| Compound | Symmetry | Method | Modulus of elasticity in shear [GPa] | Young's modulus (Y) [GPa] | Poisson's ratio (μ) | Density ρ [g/cm³] | Bulk modulus B [GPa] | AU |
|---|---|---|---|---|---|---|---|---|
| AlSiSe | R-3m, no. 166 | r2SCAN+rVV10 | 24.0 | 60.0 | 0.25 | 3.17 | 33.7 | 2.8 |
| Co₄AuAl₅ | P4/mmm, no. 123 | DFT (r2SCAN) | 92.7 | 235 | 0.27 | 7.64 | 170 | 0.29 |
| AuSn4P2 | C2/m | r2SCAN+rVV10 | 23.3 | 62.0 | 0.33 | 7.12 | 57.5 | 1.2 |
| La2Pt4CuZn3 | P-4m2 | DFT (r2SCAN) | 27.7 | 77.3 | 0.40 | 11.6 | 122 | 0.15 |